According to DFT-PBE, the (100) surface of HFeSe2 in Pnma (6.0 Å film) (remark: doubtful) has a near-Fermi-level density of states (DOS, window half-width ≈ 0.2 eV) of 0.848 states/eV per atom.